According to hybrid DFT (HSE06), Sc2Pd3Al (space group P-3m1) has a DOS near E$_{F}$ (about ±0.4 eV) of 0.431 states/eV per atom.
At the hybrid DFT (HSE06) level, LaAu3 (space group P63/mmc) shows a DOS near E$_{F}$ (about ±0.4 eV) of 0.335 states/eV per atom, a Voigt–Reuss–Hill shear modulus of 23.66 GPa, an E$_{Hill}$ of 64.84 GPa, a C11 of 94.76 GPa, a C12 of 63.26 GPa and a C13 of 79.23 GPa.
According to DFT (r2SCAN), triclinic Sr$_{3}$Pd$_{4}$Sn$_{7}$ (space group P$\bar{1}$) has an a of 4.628 angstrom, a b-axis length of 8.933 angstrom and a c of 9.134 angstrom.
According to rev-vdW-DF2, tetragonal CaAu$_{2}$GaAl (space group P4/nmm) (remark: doubtful: it includes the strain energy of another functional's geometry) has a formation energy from the elements of -0.6 eV/atom.
At the DFT (r2SCAN) level, Pb at the Sn position (Pb$_{Sn}$) in cubic Sr$_{3}$Ru$_{4}$Sn$_{4}$ (space group I$\bar{4}$3m) (doped with 25% lead) shows a DOS near E$_{F}$ (about ±0.4 eV) of 0.667 states/eV per atom.
At the BEEF-vdW level, the (11$\bar{2}$0) surface plane of rhombohedral NiAgAl$_{3}$ (space group R3m) (5.7 Å thick) (remark: doubtful: it includes the strain energy of another functional's geometry) shows a γ$_{surf}$ of 1.1 J m⁻².
According to hybrid DFT (HSE06), tetragonal Zn$_{2}$SnSe$_{4}$ (space group P$\bar{4}$2m) has a calculated largest gap near E$_{F}$ of 1.374 eV and a calculated energy gap between occupied and unoccupied states of 1.374 eV.
At the rVV10 level, a sheet of V3Te2 (space group I4/mmm) (1 layer) shows a formation energy from the elements of -0.1 eV/atom.
At the hybrid DFT (HSE06) level, a neutral Sb-on-Ag antisite in RbK3Ag2Sb2 (space group Pm) (32-atom cell, from the pure elements) (remark: doubtful: it includes the strain energy of another functional's geometry) shows an E$_{f}$ of 1.1 eV.
According to DFT (r2SCAN), the (110) surface plane of zircon-type HoVO$_{4}$ (7.5 Å thick) has a total magnetic moment per atom of 0.7 μB/atom.
According to MVS, tetragonal Li$_{2}$BaNb$_{2}$O$_{7}$ (space group I4/mmm) has a calculated largest gap near E$_{F}$ of 2.191 eV and a calculated energy gap between occupied and unoccupied states of 2.191 eV.
At the HSE06+D3(BJ) level, a neutral Nb vacancy (13-fold site) in Nb2Te (space group P4/nmm) (24-atom cell) shows a DOS near E$_{F}$ (about ±0.4 eV) of 0.453 states/eV per atom.
According to DFT (PBEsol), orthorhombic Mg$_{2}$Zn$_{3}$SSe$_{4}$ (space group Imm2) has a calculated largest gap near E$_{F}$ of 1.682 eV and a calculated energy gap between occupied and unoccupied states of 1.682 eV.
According to BEEF-vdW, N at the C position (N$_{C}$) (site 8 of 8) in rhombohedral ordered Hf$_{0.5}$Ti$_{0.5}$C (space group R3m) (doped with 12.5% nitrogen) has a DOS near E$_{F}$ (about ±0.4 eV) of 0.181 states/eV per atom.
At the r2SCAN+SOC level, the (010) surface plane of orthorhombic PdZn$_{5}$ (space group Cmmm) (17.3 Å thick) (remark: doubtful: it includes the strain energy of another functional's geometry) shows a γ$_{surf}$ of 1.3 J m⁻².
At the hybrid DFT (HSE06) level, monoclinic Cs$_{4}$PbGe$_{3}$Sb$_{4}$ (space group Cm) shows a calculated bandgap of 0.5 eV.
According to BEEF-vdW, tetragonal Nb$_{4}$Ru$_{5}$Zn (space group P4/mmm) has a DOS near E$_{F}$ (about ±0.4 eV) of 1.035 states/eV per atom.
According to DFT (r2SCAN), Al at the Ga position (Al$_{Ga}$) in rhombohedral Sr$_{2}$RuGa (space group R3m) (doped with 25% aluminum) has an a of 4.284 angstrom, a c of 24.95 angstrom, a mean dopant–neighbour distance over the 3 closest atoms of 2.455 angstrom and a change in cell volume per atom of 0.096 %.
According to N12, Fe at the Si position (Fe$_{Si}$) in chalcopyrite CdSiAs$_{2}$ (space group I$\bar{4}$2d) (doped with 10% iron) has a net spin magnetic moment per cell of 2 μB and a maximum spin magnetic moment on a single atom of 1.961 μB.
At the hybrid DFT (HSE06) level, the (100) surface of SrAuZn3 (space group I4mm) (6.4 Å film) shows a calculated bandgap of 0.0 eV.
According to DFT (r2SCAN), the (001) surface of PdAg2 (space group Pnma) (9.1 Å film) has a DOS near E$_{F}$ (about ±0.2 eV) of 0.309 states/eV per atom.
At the hybrid DFT (HSE06) level, orthorhombic Li$_{3}$BiO$_{4}$ (space group Fmmm) shows an energy at which optical absorption first reaches 10 per micrometre of 3.117 eV, a spectral reflectance at 589 nm of 14.46 %, an optical constant n at 589 nm of 2.227, an extinction coefficient k at 589 nm of 0.000, an optical constant n at 193 nm of 1.920 and an extinction coefficient k at 193 nm of 0.883.
According to r2SCAN+D3(BJ)-ATM, Si substituting for N (6-fold site) in YZn3N3 (space group P63/mmc) (16.7% Si) (remark: doubtful) has a net spin magnetic moment per cell of 0.086 μB and a maximum spin magnetic moment on a single atom of 0.027 μB.
According to DFT (PBEsol), cubic Nb$_{2}$Ru$_{6}$B (space group Fm$\bar{3}$m) has a DOS near E$_{F}$ (about ±0.4 eV) of 0.712 states/eV per atom.